Calculated properties

crystal & symmetry & theory & largest principal thermal expansion coefficient α_max (HSE06, 300 K) [10⁻⁶/K] & linear CTE max abs(α_i) (HSE06, T = 300 K) [10⁻⁶/K] \\
\hline
Ga₂BP₃N₈ & No. 146 & first-order quasi-harmonic phonons in HSE06 (with r2SCAN's k-mesh correction) & 2.6 & 2.6 \\